InGaZnO4 (amorphous, quench rate = 3 K/ps), Ga atom (neighbours O at 1.80, 1.84 and 1.91 Å; H at 1.59 Å; nearest metal Ga at 3.02 Å; 1.59 Å from the defect) at an O vacancy with one H 3.4 Å away (charge -1; as H on metal; the missing O was bonded to 2 Ga and 2 Zn; the metals nearest to the vacant site are Zn at 1.3 Å, Zn at 1.6 Å, Ga at 2.3 Å, In at 2.8 Å and Ga at 3.2 Å); HSE06 ΔSCF on r2SCAN geometries (remark: not checked against measurements; a learned potential made the glass; it may ionize in a larger cell; metals trap two of the electrons, and in HSE06 such forms are almost never as stable as charge +1; without the cell's charged background, about 0.2 eV higher per unit of positive charge); core-electron binding energy shift ΔCEBE of Ga 2p from the Ga mean in the defect-free film: -0.36 eV
Si/Ti-terminated TiSi(210) with one Ti atom 5.1 Å below the surface replaced by W, b shortest, a longest axis (b < c < a); BEEF-vdW on rescaled rev-vdW-DF2 geometries (remark: the same calculation in rev-vdW-DF2 missed its lab check on pure metals); E_sub (W replacing Ti, solid W and Ti as references): 1.31 eV
wurtzite Al0.86B0.14N(0001) sandwiched between short-circuited N-terminated WN(0001) electrodes, thickness 8 cation layers, zigzag-chain ordering of the minority cation, WN in the NiAs structure strained to the film's in-plane lattice, single domain, abrupt interfaces; spin-polarized r2SCAN+rVV10 on geometries relaxed without spin (remark: the same calculation in r2SCAN+rVV10 missed its lab check; the electrode is strained by up to 5.5%; an electrode reconstructed; includes any change in the interface's bonding); ferroelectric modulation of the electron barrier height (polarisation away from minus towards the electrode): -0.56 eV
gaseous BCl2(acac), name: (acetylacetonato)dichloroborane; binary-encounter-Bethe (BEB) theory on G0W0 levels//ωB97X-D3(BJ) (remark: not checked against measurements); position of the maximum in the electron ionisation cross-section: 76 eV
Si3H8* + I* → SiH3SiH2SiH2* + HI* on Mo/Si-terminated tetragonal MoSi2(110); optB88-vdW//rev-vdW-DF2 (remark: not checked against measurements; an adsorbate has partly split; a bond is so stretched that an adsorbate may be little more than its pieces); ΔE_rxn (species adsorbed separately): 1.14 eV
initially bare (110)-oriented rutile GeO2 after replacement of 0.9 × 10¹⁴ O atoms/cm² with 2 Cl per atom removed, 1.07 nm² surface cell; r2SCAN+rVV10 (remark: sensitive to the slab's thickness); vacuum-level shift ΔE_vac from the unmodified surface, with the slab-interior potential as reference: 0.01 eV
initially bare monoclinic HfO2(-111), after adding 10.7 HF per nm², one impact of a neutral 50 eV Ar atom, perpendicular impact on a slab at 0 K, lateral offsets of 1.26 Å from H lying 0.3 Å below the uppermost host atom and 1.79 Å from F lying 0.2 Å below it, depth negative above that atom; r2SCAN molecular dynamics (remark: the total energy wasn't well conserved; one trajectory, not a mean); kinetic energy of the projectile at t = 0.8 fs: 50.02 eV; kinetic energy of the projectile at t = 5 fs: 49.94 eV; kinetic energy of the projectile at t = 9.2 fs: 49.25 eV; kinetic energy of the projectile at t = 13.5 fs: 46.78 eV; kinetic energy of the projectile at t = 17.9 fs: 42.84 eV; kinetic energy of the projectile at t = 22.5 fs: 36.84 eV
ordered In0.25Al0.75P in P-43m, Mo_{i}, alloy with ordered site occupancies; DD-RSH-CAM (remark: a lower state may be missing; less sure for a partly filled d or f shell; a charge may not be stable; this method missed its lab check); (3+/2+) level relative to the valence band maximum: 0.21 eV; (3+/2+) level's depth below the conduction band minimum: 2.34 eV
non-crystalline Ga-Zn oxide of metal composition Ga:Zn = 1:5, O atom (neighbours Zn at 1.95 Å (which has 4 O), Zn at 1.96 Å (3 O), Zn at 2.00 Å (3 O), Zn at 2.02 Å (4 O); 2.86 Å from the defect) at an O vacancy holding one H (charge 0; as H on metal; the missing O was bonded to 5 Zn; nearest metals Zn at 2.0 Å, Zn at 2.2 Å, Zn at 2.2 Å, Zn at 2.4 Å and Zn at 2.5 Å); LAK on r2SCAN geometries (remark: a learned potential made the glass; it may ionize in a larger cell; this form is never the stable one in HSE06); s-channel spin population in the atom's projector augmented-wave sphere: 0.009 electrons; p-electron spin moment of the atom within its PAW sphere: 0.030 electrons
TiC in Fm-3m, Fe_{C}; PBEsol on r2SCAN geometries (remark: not checked against measurements); defect formation energy of dissolved Fe, carbon chemical potential from diamond, Fe from its bulk: 4.45 eV
ordered ZnSe0.25S0.75 in P-43m, C_{i}, alloy with ordered site occupancies; DD-RSH-CAM; d_min(C–S), q = +4: 1.70 Å; d_min(C–S), q = +3: 1.74 Å; d_min(C–S), q = +2: 1.51 Å; d_min(C–S), q = +1: 1.58 Å; d_min(C–S), q = 0: 1.65 Å; d_min(C–S), q = -1: 1.73 Å
in-plane C diffusion at the Cu(111)/TiN(111) coincidence interface (Ti-terminated TiN), periodic interface cell with 4:3 surface cells, 30° between the lattices, TiN strain -2.4% × -2.4%; RPBE (remark: the same calculation in r2SCAN missed its lab check; an idealized interface); total activation energy for diffusion along [-101]: 0.84 eV; total activation energy for diffusion along [1-21]: 0.84 eV; change in diffusion activation energy from bulk to boundary (direction of lowest activation energy): -0.22 eV; minimum Qgb plus segregation energy, relative to lattice diffusion: -2.40 eV